Computed values

With r²SCAN, we obtain for a (11-20) slab of hexagonal SrGa2O4 (strontium gallate) [P63] a surface energy of 1.27 J/m2.
When ZrO2 (tetragonal, P42/nmc) is measured, the mean surface energy is 0.9 J/m² (powder, nanostructure, surface enthalpy, nanocrystalline, area from XRD crystallite size, oxide melt solution calorimetry). Calculations on a (102) slab of tetragonal zirconium oxide with r²SCAN+rVV10 yield a surface energy of 1.49 J/m2.
With r²SCAN+rVV10, we obtain for a (131) slab of orthorhombic Sn2CuBa [Cmcm] a surface energy of 0.74 J/m2.
Calculations on a (0001) slab of rhombohedral LiGe3SbTe5 [R3m] with r²SCAN (remark: may be polar) yield a surface energy of 0.36 J/m2.
Calculations on the (311) surface of Sc2N [Fd-3m] with r²SCAN yield a surface energy of 1.70 J/m2.
With r²SCAN, we obtain for a (11-21) slab of hexagonal Bi2NiZr6 [P-62m] (no spin) a surface energy of 1.52 J/m2.
With r²SCAN+U, we obtain for a (001) slab of angelellite (Fe4O11As2) a surface energy of 0.86 J/m2.
Calculations on a (100) slab of cubic Ba8O7 [Fm-3m] with r²SCAN+rVV10 yield a surface energy of 0.43 J/m2.
Calculations on the (116) surface of BeSnP2 [I-42d] with r²SCAN+rVV10 yield a surface energy of 1.22 J/m2.
Calculations on a (100) slab of cubic Ag4Pd6Mg5Si16 [F-43m] with r²SCAN yield a surface energy of 0.86 J/m2.
Calculations on the (101) surface of BaSr2UN4 [Fmm2] with r²SCAN (remark: may be polar) yield a surface energy of 0.76 J/m2.
Calculations on a (21-31) slab of hexagonal Sn3Cd6Ba2 [P-62m] with r²SCAN yield a surface energy of 0.62 J/m2.